Compound	Case	Theory	Remark	Result
clean RuAl(110)	surface Ru atom (bonded to 6 Al and 4 Ru, and to C and Ga of the adsorbate; 0.2 Å above the adsorbate-free surface's top heavy atom) beside reacted GaMe3 (split into CH3Ga (on Ru), CH3 (on Ru) and CH3 (on Al and Ru)), coverage 1.00 per nm²	r2SCAN on r2SCAN+rVV10 geometries	other products may be lower	net Bader charge of the ruthenium atom in the ground state -1.49 e; Bader charge of Ru with the core hole (hole charge included) -1.40 e
bare (0001)-oriented ruthenium surface	surface Ru atom (bonded to H and 9 Ru; level with the adsorbate-free surface's top heavy atom; one of 4 alike) beside reacted Si2H6 (split into H2Si2 (on Ru) and 4 × H (on Ru)), coverage 0.99 per nm²	r2SCAN on r2SCAN+rVV10 geometries	other products may be lower	net Bader charge of the ruthenium atom in the ground state 0.01 e; Bader charge of Ru with the core hole (hole charge included) -0.27 e; range (max − min) of Ru 3d5/2 shifts over like atoms in the initial-state approximation 0.05 eV